[HSE06] zincblende cadmium telluride (F-43m), +1% [111] uniaxial strain, lateral dimensions fixed: computed band gap Eg = 1.48 eV [experiment: unstrained CdTe (cubic, F-43m): band gap 1.44 eV (direct)]
[HSE06] alpha′-Ag3In (Pm-3m), -1% strain applied along the [111] axis: computed band gap Eg = 0.00 eV